{"compound": "CdNiGe2O6", "space_group": "C2/c", "method": "r²SCAN+U", "hole effective mass along c [m₀]": 2.2, "effective hole mass parallel to b [m₀]": 22}
{"compound": "LaY3Co8P8", "space_group": "P4/mmm", "method": "DFT-r2SCAN", "La 5d orbital occupancy per atom": 2.2, "band center ε_5d − EF of occupied La states [eV]": -3.09, "La 4f orbital occupancy per atom": 0.2, "band center ε_4f − EF of occupied La states [eV]": -1.82, "Y 4d orbital occupancy per atom": 2.3, "Co 3d orbital occupancy per atom": 8.0}
{"compound": "Sc2ZrAgO", "space_group": "P4/mmm", "method": "DFT-r2SCAN", "mean Bader effective charge QB of Sc [e]": 1.41, "mean Bader effective charge QB of Zr [e]": 1.19, "mean Bader effective charge QB of Ag [e]": -2.41, "mean Bader effective charge QB of O [e]": -1.61}
{"compound": "ordered Hg0.5Cd0.5Te", "space_group": "R3m", "method": "r²SCAN+rVV10", "C11 [GPa]": 65.4, "C12 [GPa]": 34.1, "C13 [GPa]": 29.8, "C33 [GPa]": 68.3, "C44 [GPa]": 11.6, "C14 [GPa]": -5.6}
{"compound": "Ba3SrMg4F16", "space_group": "Cm", "method": "DFT-HSE06", "computed energy gap including spin-orbit interaction [eV]": 9.12}
{"compound": "Sr2EuRuO6", "space_group": "P21/c", "method": "DFT-r2SCAN", "me* along b [m₀]": 6.4, "effective mass of electrons at an angle of 9° to the crystallographic a axis [m₀]": 7.3, "conduction-band effective mass at 9° from the normal to the (001) plane [m₀]": 11}
{"compound": "Ca5Ti2N6", "space_group": "P-1", "method": "DFT-r2SCAN", "energy above the ground-state hull [meV/atom]": 10, "cohesive energy [eV atom⁻¹]": 5.17, "crystallographic density Dx [g cm⁻³]": 3.24}
{"compound": "AuSnSe4", "space_group": "C2/m", "method": "r²SCAN+rVV10", "optical dielectric constant (real part, 633 nm)": -2.4, "ε2 at 633 nm": 16}
{"compound": "Cs2CeI2Br4", "space_group": "I4/mmm", "method": "r²SCAN shifted to the HSE06 gap+SOC", "computed absorption threshold measured from the band-gap energy [eV]": 0.37, "direct absorption onset at α = 10 μm⁻¹ [eV]": 2.70, "direct optical absorption coefficient α at λ = 589 nm [per μm]": 0.41, "limiting efficiency of a 0.5-micrometre-thick solar cell based on the direct absorption spectrum [%]": 15.8}
{"compound": "YPtIn6", "space_group": "P4/mmm", "method": "DFT-r2SCAN", "optical dielectric constant (real part, 633 nm)": -3.4, "ε2 at 633 nm": 32}
{"compound": "BiRuF6", "space_group": "R-3", "method": "DFT-HSE06", "max abs(m) in Ru atomic spheres [μB]": 0.67}
{"compound": "CH5B9Br5Cs", "space_group": "P4/nmm", "method": "r²SCAN+rVV10", "DOS effective mass md* of the conduction band [m₀]": 1.3, "effective DOS Nc (T = 300 K) [cm^-3]": 3.6e+19, "energy difference between the first and second conduction bands [eV]": 0.61, "valence-band hole effective mass [m₀]": 1.7, "m*_DOS,h [m₀]": 3.5, "Nv at 300 K [cm^-3]": 1.6e+20}
{"compound": "G-phase Hf6Co16Ge7", "method": "DFT-r2SCAN", "Ge 4p orbital occupancy per atom": 3.2, "band center ε_4p − EF of occupied Ge states [eV]": -4.47}
{"compound": "BPI3Br3", "space_group": "Pnma", "method": "r²SCAN+rVV10", "mean Bader basin volume V_Bader of B [Å^3]": 4.5, "mean Bader basin volume V_Bader of P [Å^3]": 16.4, "mean Bader basin volume V_Bader of I [Å^3]": 44.3, "mean Bader basin volume V_Bader of Br [Å^3]": 37.2}
{"compound": "Sc3Rh4In", "space_group": "R-3m", "method": "DFT-r2SCAN", "cell volume per atom [Å³ per atom]": 16.4}
{"compound": "Sr3ZnON2", "space_group": "P4/mmm", "method": "DFT-r2SCAN", "compression modulus [GPa]": 78}
{"compound": "Li2BaP4", "space_group": "Fddd", "method": "DFT-HSE06", "computed lowest direct bandgap [eV]": 0.85, "computed energy gap including spin-orbit interaction [eV]": 0.37, "computed spin-orbit-corrected direct band-gap energy [eV]": 0.85}
{"compound": "YScAu2", "space_group": "Amm2", "method": "DFT-r2SCAN", "remark": "elastically unstable", "crystallographic density Dx [g cm⁻³]": 9.99}
{"compound": "Ba2Pd5Ga3", "space_group": "Ibam", "method": "DFT-r2SCAN", "mean Bader basin volume V_Bader of Ba [Å^3]": 24.7, "mean Bader basin volume V_Bader of Pd [Å^3]": 22.5, "mean Bader basin volume V_Bader of Ga [Å^3]": 16.7}
{"compound": "BaBiAs", "space_group": "C2/m", "method": "r²SCAN+rVV10", "wavelength of the reflectance dip [nm]": 480, "dip reflectance [%]": 35}
{"compound": "Ta3C2P", "space_group": "P63/mmc", "method": "DFT-r2SCAN", "bandwidth of hyperbolic dispersion [eV]": 0.00, "mean imaginary dielectric constant ε₂ due to interband transitions at wavelengths of 800 to 2500 nm": 53}
{"compound": "Sc8P3Se4", "space_group": "C2/m", "method": "DFT-r2SCAN", "optical dielectric constant (real part, 633 nm)": 1.6, "ε2 at 633 nm": 5.4}
{"compound": "Zr4AlSnN2", "space_group": "P-6m2", "method": "DFT-r2SCAN", "mean imaginary dielectric constant ε₂ due to interband transitions at wavelengths of 800 to 2500 nm": 31}
{"compound": "La3Zn4Si2", "space_group": "C2/m", "method": "DFT-r2SCAN", "ħω_p (intraband, unscreened) [eV]": 2.33, "minimum principal-axis bare plasma energy ħω_p,min [eV]": 1.79, "lowest volume plasmon energy Ep [eV]": 12.89, "solar absorptance αs (opaque) [%]": 49, "luminous transmittance of a 10 nm thick film [%]": 28, "bandwidth of hyperbolic dispersion [eV]": 0.00}